Simulation summary

CdAgCl3 in No. 162 was studied in SevenNet-0 (machine-learned potential), where its lowest optical phonon at the zone centre (negative if imaginary) equals 34.12 cm⁻¹.
Ni3Sn in P63/mmc (+2.4% uniaxial strain along [1-100], other dimensions held) was studied in DFT-r2SCAN (remark: without LO-TO splitting), where its highest zone-center phonon equals 262 cm-1.
Within DFT-PBEsol, In2AlP2As in No. 156 (remark: doubtful) is found to have a static dielectric constant of 13.5.
Within DFT-PBEsol, Al8NP7 in No. 115 (remark: without LO-TO splitting) is found to have a highest zone-center phonon of 539 cm-1.
Within MACE-MPA-0 (machine-learned potential), Zr2ZnSi in No. 123 is found to have a lowest optical phonon at the zone centre (negative if imaginary) of 89.89 cm⁻¹.
Within MS1, Li2Pd3O4 in Immm is found to have a volume of 11.2 Å³/atom.
ZrTiC in No. 59 was studied in PBEsol+DMFT, where its largest lasting moment of a d shell in the paramagnet equals 0.082 μB, its largest instantaneous moment of a d shell equals 1.532 μB and its mass enhancement of the quasiparticles equals 1.036.
Within PET-OMat-S (machine-learned potential), SnGeC in No. 156 is found to have a volume of 19.7 Å³/atom.
Within DFT-PBEsol, Pb2HgSn3Se6 in C2/m (remark: doubtful: the gap is so narrow that the bands may be inverted) is found to have a hole mass (harmonic mean over directions) of 0.313 m_e.
Within BEEF-vdW, SrAg2GaAl in No. 44 is found to have a formation energy of -0.26 eV/atom.
Al2Ga3N3O3 in Pmm2 was studied in r2SCAN+D3(BJ), where its mean electronic relative permittivity equals 3.875 and its long-wavelength refractive index (mean over directions) equals 1.969.
Sc2Ru3Sn in No. 12 was studied in rMS-RPBEl, where its density of states within about 0.4 eV of the Fermi level equals 0.770 states/eV per atom.